First-principles data

* orthorhombic SrWON<sub>2</sub> (Pna2<sub>1</sub>, No. 33): r2SCANh, of the electrons alone, at long wavelengths birefringence 0.387, refractive index 2.673